DFT results

r2SCAN+rVV10 gives LiAl5As4Te2 (space group Pmc21) a magnetization M of 0.00 Bohr magnetons per atom.